Computed values

| crystal | space group | system | functional | remark | result |
|---|---|---|---|---|---|
| amorphous oxide of In and Zn in the atomic ratio 5:1 | - | O atom (bonded to 3 In and 1 Zn; 3.69 Å from the defect) at an O vacancy (charge +2; the missing O was bonded to 4 In; nearest metals In at 2.4 Å, In at 2.4 Å, In at 2.5 Å, In at 2.6 Å and Zn at 3.7 Å) | HSE06 on r2SCAN geometries | such values missed their lab check; a learned potential made the glass | electric quadrupole coupling constant C_Q of the O-17 nucleus 3.50 MHz |
| water attack on cluster-modeled SiO2 (SiF3-OSi(OH)3) with Si-O bond rupture in aqueous solution | - | associative route in pure H₂O, 2 explicit waters in addition to the reactants | LC-ωPBE-D3(BJ)/SMD//B3LYP-D4 | this method missed its lab check | ΔG‡ at 25 °C (maximum rise in G from the reactants or any prior minimum) 38.3 kJ mol⁻¹; per-bond log10 TST rate (rate in s⁻¹) in water alone at T = 25 °C 6.1 |
| gas-phase dissociation SiBr(NMe2)2⁺ → SiBr(NMe2) + NMe2⁺ (rearranged) | - | - | ωB97M-V//ωB97X-D3(BJ) | not checked against measurements | 0 K dissociation energy 1.89 eV |
| reaction Co(iPr-dad)2* → Co(CH3CH(CH3)NCHCNCH(CH3)CH3)(iPr-dad)* + H* on Si-terminated CoSi2(111) precovered with 6.1 Co per nm² | - | 1.49 nm² cell, iPr-dad: 1,4-diisopropyl-1,4-diazabutadiene | RPBE//rev-vdW-DF2 | it binds differently on the clean surface | change in transition-state energy from the clean surface, with both energies relative to the gas -0.93 eV |
| bare Si(100), with buckled dimers (p(2×2)) | - | surface Si atom (bonded to 3 Si, and to Ti of the adsorbate; 0.4 Å below the adsorbate-free surface's top heavy atom) beside intact adsorbed TiI4, coverage 0.85 per nm² | r2SCAN+rVV10 | at best metastable, as a reacted form is lower | d_min(Si–Si) 2.34 angstrom; longest Si–Si bond length 2.45 angstrom; substrate–adsorbate bond distance d(Si–Ti) 2.54 angstrom |
| aminated monoclinic HfO2(001), with 3.8 bridging NH2 and 3.8 bridging OH per nm² | - | surface Hf atom (bonded to 5 O and N, and to F of the adsorbate; 1.1 Å below the adsorbate-free surface's top heavy atom) beside reacted XeF2 (split into Xe (with no bond to the surface) and 2 × F (on Hf)), coverage 0.95 per nm² | r2SCAN ΔSCF on r2SCAN+rVV10 geometries | its lab check passed, but had no case like this; the surface is metastable, as it has a lower form; other products may be lower; less sure for a transition metal in a compound | Hf 4f7/2 binding energy shift relative to the substrate peak -0.17 eV; initial-state component of the Hf 4f7/2 binding energy shift with respect to the substrate line -0.42 eV; Hf 4f7/2 core-level shift from the substrate line (final-state part only) 0.25 eV |
| metal–insulator–metal stack (P42/nmc Hf0.5Zr0.5O2 (100) film, TaN (111) electrodes with Ta termination, short-circuited) | - | 8 cation planes thick, ordered alloy, clamped to the polar phase's lattice, pseudocubic indices, fourfold axis in the plane along the polar phase's long axis, rock-salt TaN strained to fit the film, abrupt single-domain model | r2SCAN+rVV10 | not checked against measurements; some inner layers became distorted; an electrode reconstructed; rough, as the potential in the film isn't linear | electric flux density D at mid-thickness of the film 4.0 μC/cm2 |
| bare NiSi(010), in the setting Pnma, whose b is the shortest axis | - | N atom (bonded to 2 C and Hf) of intact adsorbed Hf(NEtMe)4, coverage 0.44 per nm² | RPBE ΔSCF on r2SCAN+rVV10 geometries | not checked against measurements; the thin slab distorts; the surface is metastable, as it has a lower form; a charge-transfer final state, so the main line may lie higher | core-level N 1s binding-energy shift (relative to N bonded to 2 C and Hf in gaseous Hf(NEtMe)4, after adding the adsorbate-free surface's work function) 0.44 eV |
| reaction Ta((CH3)3CN)* → Ta* + (CH3)3CN* on Al-terminated Al3Ta(110) precovered with 17.2 Al per nm² | - | simulation cell of 1.4 nm² in the surface plane | optB88-vdW//rev-vdW-DF2 | this method puts whole depositions too far uphill; the surface itself rearranges; the layer rearranges into a higher form than its reference, and a lower one may exist; an adsorbed state may be short-lived | reaction energy at infinite separation of the adsorbed species 0.41 eV |
| amorphous oxide of Ga and Zn in the atomic ratio 2:1 | - | O atom (bonded to 2 Ga and 1 Zn; 2.89 Å from the defect) at an O vacancy holding one H (charge +1; as H on metal; the missing O was bonded to 2 Ga and 2 Zn; nearest metals Ga at 2.2 Å, Zn at 2.4 Å, Ga at 2.4 Å, Zn at 2.6 Å and Ga at 3.5 Å) | LAK on r2SCAN geometries | such values missed their lab check; a learned potential made the glass | electric quadrupole coupling constant C_Q of the O-17 nucleus 3.98 MHz |
| cubic scandium(III) oxide | Ia-3, cubic | scandium-site gold (Au_Sc), at the 24d position, 6 × O at ⟨d⟩ = 2.12 Å | DD-RSH-CAM | - | q_min (lowest stable charge state) -2 e |
| clean (01-12)-oriented α-Fe2O3 slab | - | top Fe atom (originally bonded to 5 O) carrying 3 OCH3 (the surface has 3 H on its O atoms), lateral cell area of 1.35 nm² | r2SCAN+rVV10 | - | Bader charge on Fe 1.81 e; total Bader charge of the ligands -1.76 e; outward atomic displacement of Fe 1.65 angstrom; shortest bond length between the Fe atom and the surface 2.01 angstrom; number of bonds anchoring the iron atom to the surface that remain 2 |
| Ti(OH)3-NH2 + HCl reaction in water (Ti–N cleavage, cluster model of an oxidized Ti nitride surface) | - | pathway with the new ligand coordinating to the metal first, 3 additional explicit waters, preformed etchant complex at 1 mol/L | ωB97M-V/SMD//B3LYP-D4 | this method missed its lab check; the metal has fewer neighbors than in many solids, so may react far more easily than its film; the metal may hold too few waters; ωB97M-V's barriers on metals are below measured ones | contribution of the gas-phase electronic energy to Δ‡G at T = 25 °C 24.2 kJ mol⁻¹; contribution of implicit solvation to the free energy of activation at 25 °C 20.0 kJ mol⁻¹; ZPE contribution to ΔG‡ at 25 °C -2.0 kJ mol⁻¹; thermal enthalpy correction to ΔG‡ (excluding ZPE) at 25 °C -1.2 kJ mol⁻¹; entropy correction (-TΔS) to the Gibbs activation energy at 25 °C 2.7 kJ mol⁻¹ |
| V diffusion along the Σ7 (21-30)[0001] symmetric tilt grain boundary in hcp Ru | - | - | DFT-r2SCAN | this method missed its lab check | activation energy for diffusion along [0001] (including any defect formation energy) 2.22 eV; activation energy for diffusion along [4-510] (including any defect formation energy) 3.52 eV |
| amorphous In-Ga-Zn oxide (In:Ga:Zn = 1:4:1) | - | 13 O atoms (those within 4 Å of the defect) at an O vacancy (charge +2; the missing O was bonded to 1 In, 1 Ga and 1 Zn; nearest metals Ga at 2.4 Å, Zn at 2.6 Å, In at 2.6 Å, Ga at 2.8 Å and Ga at 2.9 Å) | DFT-r2SCAN | not checked against measurements; a learned potential made the glass; without the cell's charged background, about 0.2 eV higher per unit of positive charge | average initial-state O 1s core-level binding energy shift relative to the same atoms in the defect-free structure 0.39 eV |
| second transition state in the aqueous cleavage of the Si-Si bond of Si(OH)2-Si on an edge of a ten-atom cage cut from silicon and capped with H, as on a (100) face (a cluster model of silicon) by HF with H3O⁺ | - | 3 further explicit waters, etchant at 1 mol/L, its parts already together, associative path; at this point: Si-Si breaks and 3 H transfers | ωB97M-V/SMD//B3LYP-D4 | - | Si-Si WBO (bond to leaving group) 0.10; charge of the central Si in Knizia's intrinsic atomic orbital scheme 1.54 e; IAO charge q(Si) of the leaving atom -0.43 e |